{"compound": "a-Si0.6Ti0.4O2/4H-SiC insulator-semiconductor interface", "method": "r2SCAN with hybrid band edges", "remark": "a learned potential made the glass", "valence band discontinuity (barrier for holes from 4H-SiC into Si0.6Ti0.4O2) [eV]": 2.84}
{"compound": "monolayer BiOI on ZrC(100)", "method": "r2SCAN+rVV10 with HSE06 band edges", "remark": "this method failed a lab check: a barrier's change between two contacts, against spectra", "p-type Schottky barrier height [eV]": 2.501}
{"compound": "largely disordered Hf3Cu on amorphous HfO2", "method": "r2SCAN with HSE06 band edges", "remark": "a learned potential made the glass; doubtful", "p-type Schottky barrier height [eV]": 4.376}
{"compound": "Pb3Ti on amorphous ZrO2", "method": "r2SCAN with HSE06 band edges", "remark": "a learned potential made the glass; doubtful", "p-type Schottky barrier height [eV]": 4.067}